Simulation summary

MACE-MPA-0 (machine-learned potential) gives ordered Si<sub>0.25</sub>Ge<sub>0.75</sub>O<sub>2</sub> (space group No. 81) a wavenumber of the lowest-lying optical phonon at the Brillouin zone centre (negative if imaginary) of 39.55 cm^-1.
MACE-MPA-0 (machine-learned potential) gives Sc3Ir2Ag (space group Cmmm) a wavenumber of the lowest-lying optical phonon at the Brillouin zone centre (negative if imaginary) of 53.27 cm^-1.
PET-OMAD-S (machine-learned potential) gives IrCuZnAl (space group No. 119) a wavenumber of the lowest-lying optical phonon at the Brillouin zone centre (negative if imaginary) of 124.0 cm^-1.
PET-OMat-S (machine-learned potential) gives KRbMg<sub>2</sub>Bi<sub>2</sub> (space group No. 99) a wavenumber of the lowest-lying optical phonon at the Brillouin zone centre (negative if imaginary) of 49.75 cm^-1, a lattice thermal conductivity (κ<sub>xx</sub> + κ<sub>yy</sub> + κ<sub>zz</sub>)/3 at room temperature of 1.441 W/mK, a basal-plane (⊥ c) lattice thermal conductivity at room temperature of 1.879 W/mK, a lattice thermal conductivity in the c direction at room temperature of 0.566 W/mK and an average lattice thermal conductivity of the isotopically pure crystal at room temperature of 1.456 W/mK.
WC gives Sc<sub>2</sub>C (discandium carbide) (space group No. 164) a wavenumber of the lowest-lying optical phonon at the Brillouin zone centre (negative if imaginary) of 209.2 cm^-1.
rVV10 gives SnWS<sub>2</sub>Se<sub>2</sub> (space group No. 187) a wavenumber of the lowest-lying optical phonon at the Brillouin zone centre (negative if imaginary) of -36.16 cm^-1.
PET-OMat-S (machine-learned potential) gives Ta<sub>2</sub>V<sub>2</sub>WMo (space group No. 99) (at the lattice parameters of Ta<sub>2</sub>V<sub>2</sub>WCr) a wavenumber of the lowest-lying optical phonon at the Brillouin zone centre (negative if imaginary) of 55.22 cm^-1.
MACE-MPA-0 (machine-learned potential) predicts that Ca<sub>2</sub>PtGaO<sub>6</sub> (space group No. 148) has a wavenumber of the lowest-lying optical phonon at the Brillouin zone centre (negative if imaginary) of -66.79 cm^-1.
r²SCAN predicts that V2MoO8 (space group Cmm2) has a wavenumber of the lowest-lying optical phonon at the Brillouin zone centre (negative if imaginary) of -134.3 cm^-1, an average ε<sub>∞</sub> of 5.646 and an isotropically averaged refractive index n(λ → ∞) of 2.376.
HSE06 predicts that Cd<sub>2</sub>Zn<sub>2</sub>Se<sub>3</sub>Te (space group No. 6) ([001]–[010] shear strain: +6.75%) has a wavenumber of the lowest-lying optical phonon at the Brillouin zone centre (negative if imaginary) of 37.85 cm^-1.
HSE06 gives HfPd<sub>2</sub>P<sub>2</sub> (space group No. 164) a wavenumber of the lowest-lying optical phonon at the Brillouin zone centre (negative if imaginary) of 106.0 cm^-1.
rev-vdW-DF2 predicts that AlSe (space group R-3m) has a wavenumber of the lowest-lying optical phonon at the Brillouin zone centre (negative if imaginary) of 62.88 cm^-1, a lattice thermal conductivity (κ<sub>xx</sub> + κ<sub>yy</sub> + κ<sub>zz</sub>)/3 at room temperature of 14.87 W/mK, a basal-plane (⊥ c) lattice thermal conductivity at room temperature of 21.32 W/mK, a lattice thermal conductivity in the c direction at room temperature of 1.984 W/mK and an average lattice thermal conductivity of the isotopically pure crystal at room temperature of 16.07 W/mK.
HSE06 predicts that IrPdCuGa (space group F-43m) (-1% biaxial strain in the (001) plane) has a wavenumber of the lowest-lying optical phonon at the Brillouin zone centre (negative if imaginary) of 146.4 cm^-1.
r2SCAN+D3(BJ) predicts that ZrAs2O6F2 (space group P-3m1) (at 8 GPa) has a wavenumber of the lowest-lying optical phonon at the Brillouin zone centre (negative if imaginary) of 48.92 cm^-1.
r²SCAN gives chalcopyrite copper gallium disulfide (-1.5% isotropic strain within the (001) plane) a wavenumber of the lowest-lying optical phonon at the Brillouin zone centre (negative if imaginary) of 84.90 cm^-1.
LDA gives CdSiBi<sub>2</sub> (space group No. 122) a wavenumber of the lowest-lying optical phonon at the Brillouin zone centre (negative if imaginary) of 18.53 cm^-1.